Calculated properties

formula, system, theory, remark, isotropic ⁶⁷Zn hyperfine coupling a [MHz], axial ⁶⁷Zn hyperfine coupling b (A∥ = a + 2b) [MHz]
ZnO, "defect pair of a lithium substitutional on zinc and a zinc vacancy, charge -2, spin 1/2, about C1 symmetry, nucleus: Zn with 4 O at 1.93 to 1.99 Å, 3.48 Å from the atom with the most spin", DD-PBE0 on HSE06 geometries, the isotropic part lacks core polarization, -1.41, 0.09